DFT results

According to r²SCAN, Pd₃Sn (#225) has a near-Fermi-level density of states (DOS, window half-width ≈ 0.2 eV) of 0.401 states/eV per atom and a Fermi-surface average of v_F of 8.773 10⁵ m/s.
At the GGA-PBEsol level, VHf₂SeS₅ (#8) (P = 1 GPa) shows a near-Fermi-level density of states (DOS, window half-width ≈ 0.2 eV) of 0.469 states/eV per atom, a near-E_F spin polarization of 92.80 % and a highest spin magnetic moment among all atomic sites of 1.412 μ_B.
At the HSE06 level, orthorhombic WP₂ (strained +3.6% in shear between [100] and [001]) shows a near-Fermi-level density of states (DOS, window half-width ≈ 0.2 eV) of 0.120 states/eV per atom.
At the r²SCAN level, Ta₈Hg (#139) shows a near-Fermi-level density of states (DOS, window half-width ≈ 0.2 eV) of 0.756 states/eV per atom.
According to GGA-PBEsol, VNiSi (#189) (remark: not the ground state) has a near-Fermi-level density of states (DOS, window half-width ≈ 0.2 eV) of 0.952 states/eV per atom, a near-E_F spin polarization of 16.99 %, a Hill-averaged shear modulus G_H of 117.1 GPa, a Hill-averaged Young's modulus of 296.3 GPa, a highest spin magnetic moment among all atomic sites of 0.406 μ_B and an energy difference ΔE with respect to the Pnma phase of 38.69 meV per atom.
According to PBEsol+SOC, MnCo2Pb (Fm-3m) (+1.5% uniaxial strain along [001], other dimensions held) has a near-Fermi-level density of states (DOS, window half-width ≈ 0.2 eV) of 0.380 states/eV per atom, a highest spin magnetic moment among all atomic sites of 3.247 μ_B and a largest absolute orbital contribution to an atom's magnetic moment of 0.043 μ_B.
According to HSE06, UPdSn (P63/mmc) has a near-Fermi-level density of states (DOS, window half-width ≈ 0.2 eV) of 0.317 states/eV per atom, a near-E_F spin polarization of 5.95 % and a highest spin magnetic moment among all atomic sites of 2.542 μ_B. Experimentally, UPdSn (GaGeLi type, P63mc) has an ordered moment of 2 μB (for U, approximate value).
According to r²SCAN, Pt2Pd3 (I4/mmm) has a near-Fermi-level density of states (DOS, window half-width ≈ 0.2 eV) of 1.886 states/eV per atom, a Hill-averaged shear modulus G_H of 51.74 GPa, a Hill-averaged Young's modulus of 143.9 GPa, a C11 of 309.4 GPa, a C12 of 159.4 GPa and a C13 of 196.4 GPa.
According to HSE03, Zr₂TiSe₃Te₃ (#156) has a near-Fermi-level density of states (DOS, window half-width ≈ 0.2 eV) of 0.192 states/eV per atom.
At the TASK level, HfZrTaS₆ (#146) shows a near-Fermi-level density of states (DOS, window half-width ≈ 0.2 eV) of 0.380 states/eV per atom.
At the r²SCAN+SOC level, TiRh₇ (#225) (biaxially strained by +2% in the (110) plane) (remark: doubtful: the k-mesh, or the interpolation on it, may be too coarse) shows a near-Fermi-level density of states (DOS, window half-width ≈ 0.2 eV) of 0.907 states/eV per atom.
At the LAK level, Sn₃Pb (#122) (remark: doubtful: the k-mesh, or the interpolation on it, may be too coarse) shows a near-Fermi-level density of states (DOS, window half-width ≈ 0.2 eV) of 0.485 states/eV per atom.